Computed values

According to HSE06 hybrid DFT, O on N's site with added H near the interface of Al2SiO5 on GaN(0001) (in the GaN, 4.1 Å away from interface 1 with Al<sub>2</sub>SiO<sub>5</sub>, gallium face (0001)) (remark: one site in one model; its depth differs with its charge; this method missed its lab check) has a transition level above valence band of GaN (+2/0) of 2.43 eV.
According to r2SCAN meta-GGA, an N vacancy with added H near the interface of Si<sub>3</sub>N<sub>4</sub> on the polar faces of GaN (in the GaN, 3.9 Å away from interface 1 with Si<sub>3</sub>N<sub>4</sub>, gallium face (0001)) (remark: one site in one model; a metastable level in HSE06; the passivant doesn't stay bonded at the defect; the same calculation in HSE06 missed its lab check) has a transition level above valence band of GaN (+2/+1) of 1.71 eV.
At the HSE06 hybrid DFT level, the oxygen-vacancy–hydrogen complex near the interface of Al<sub>2</sub>O<sub>3</sub>-capped GaN(0001) (GaN(0001)/a-Al<sub>2</sub>O<sub>3</sub>, Ga face, interface 1, distance 1.1 Å into a-Al<sub>2</sub>O<sub>3</sub>) (remark: one site in one model; one charge is only metastable; includes a wider rearrangement of the stack; this method missed its lab check) shows a transition level above valence band of GaN (+1/0) of 3.80 eV.
At the r2SCAN meta-GGA level, an N vacancy near the interface of SiO<sub>2</sub> on the polar faces of GaN (0.7 Å into the GaN from interface 2 (N-face (000-1) GaN against SiO<sub>2</sub>), site bonded to 3 Ga + 1 Si) (remark: one site in one model; a metastable level in HSE06; the same calculation in HSE06 missed its lab check) shows a transition level above valence band of GaN (0/-1) of 2.32 eV.